Calculated properties

Formula	Case	Functional	Remark	Result
stack of MoSe2, MoSe2 and WSe2 (bottom to top) in AbA BcB CbC stacking	sites lettered from the bottom, anions in capitals, strained to a common lattice	LDA	not checked against measurements; the LDA lacks long-range dispersion	interlayer binding energy (per interface) 13.32 meV/Å²
bixbyite indium oxide	vanadium incorporated on the In sublattice, on the In site with 6 O neighbours at a mean 2.19 Å, net spin 1 μB at charge +1 and 2 μB at charge 0	HISS	such values missed their lab check	relaxation energy (charge +1, from the geometry of charge 0) 1.19 eV; Huang Rhys factor (charge +1, from the geometry of charge 0) 22; effective phonon energy (charge +1, along the +1/0 configuration coordinate) 52 meV; relaxation energy (charge 0, from the geometry of charge +1) 1.36 eV; Huang Rhys factor (charge 0, from the geometry of charge +1) 27; effective phonon energy (charge 0, along the +1/0 configuration coordinate) 47 meV